Calculated properties

compound; case; theory; Bader charge of the P atom (defect charge +5) [e]; Bader charge of the P atom (defect charge +3) [e]; Bader charge of the P atom (defect charge +1) [e]; Bader charge of the P atom (defect charge -1) [e]; Bader charge of the P atom (defect charge -3) [e]
m-hafnia; phosphorus interstitial defect (P_i); DFT (r2SCAN); 3.76; 2.44; 0.94; -0.28; -1.33